Calculations on the B20 ReSi(210) surface with r²SCAN yield a surface energy σ of 2.62 J/m². Calculations on the Ca2Zn5Si(100) surface (space group No. 63) with r²SCAN yield a surface energy σ of 1.08 J/m². With r²SCAN, we obtain for the Sc7Pd2Te2(010) surface (space group No. 44) a surface energy σ of 0.88 J/m². Calculations on the LiBaB3S6(10-1) surface (space group No. 9) with r²SCAN (remark: may be polar) yield a surface energy σ of 0.35 J/m².